Q: What does r2SCAN ΔSCF on r2SCAN+rVV10 geometries give for a surface Hf atom (bonded to 6 O, and to O of the adsorbate; 1.7 Å below the adsorbate-free surface's top heavy atom) beside adsorbed atomic O on hydroxylated monoclinic HfO2(-111) surface (2.3 terminal OH/nm², 2.3 bridging OH/nm²) (coverage 0.76 per nm²) (remark: its lab check passed, but had no case like this; its calibration, in a metal, may not carry over; less sure for a transition metal in a compound)?
A: The Hf 4f7/2 XPS binding energy referred to the vacuum level of the surface before adsorption and calibrated to a single measured peak is 21.38 eV.